Computed values

crystal & case & method & result \\
\hline
product complex of the gas-phase reaction Si(CH3)3(OCH3) + Si(OH)2(OSiH3)2 → Si(CH3)3(OSi(OH)(OSiH3)2) + CH3OH & singlet; second reactant: a molecular model of a geminal silanol; surface modeled: silica & ωB97X-D3(BJ) & H-O internuclear distance for the bond formed in going from reactants to products 0.97 Å; H-O Mayer bond order (bond formed by the reaction) 0.95 \\
the reactant complex of the gas-phase reaction Ru(tmm)(CO)2 + Si(OOH)(OSiH3)3 → RuH(OOSi(OSiH3)3)(tmm)(CO)2 & singlet; second reactant: a molecular model of a hydroperoxide; surface modeled: silica; tmm: trimethylenemethane & ωB97X-D3(BJ) & hydrogen–oxygen distance for the bond that the reaction cleaves 0.97 Å; Mayer bond order (MBO) of the H–O bond cleaved during the reaction 0.96; Ru-H internuclear distance for the bond formed in going from reactants to products 4.38 Å; Ru-H Mayer bond order (bond formed by the reaction) 0.00; Ru-O internuclear distance for the bond formed in going from reactants to products 4.78 Å; Ru-O Mayer bond order (bond formed by the reaction) 0.00 \\
gas-phase reaction MoOCl4 + Si(OH)(OSiH3)3 → Mo(OSi(OSiH3)3)(OH)Cl4 & second reactant: a molecular model of a lone silanol; surface modeled: silica & ωB97X-D3(BJ) & r(H···O) in the product (cleaved bond) 4.11 Å; Mayer bond order (MBO) of the cleaved H–O bond in the product 0.00; newly formed Mo–O bond distance in the product 1.79 Å; Mayer bond order between the newly bonded Mo and O atoms in the product 1.16; newly formed H–O bond distance in the product 0.97 Å; Mayer bond order between the newly bonded H and O atoms in the product 0.92 \\
the product complex of the gas-phase reaction Al(CH3CH(CH3)O)(CH3)2 + SiH3OH → Al(OSiH3)(CH3)2 + CH3CH(CH3)OH & singlet; second reactant: a molecular model of a lone silanol, in its smallest model; surface modeled: silica & ωB97X-D3(BJ) & H-O internuclear distance for the bond formed in going from reactants to products 0.97 Å; H-O Mayer bond order (bond formed by the reaction) 0.91 \\